{"formula": "initially bare Si(100), with buckled dimers (p(2×2)), after adding 13.5 F per nm²", "case": "one impact of a neutral 25 eV Xe atom, incident along the normal, aimed at a point 0.1 Å from the highest Si atom, on a line that passes 1.30 Å from F 0.8 Å above the top and 1.50 Å from F 0.6 Å above the top, slab at 0 K", "xc": "r2SCAN molecular dynamics", "remark": "the slab is thin for this impact; one trajectory, not a mean", "greatest depth of the Xe (below the host's highest atom, negative above it) [Å]": -0.62}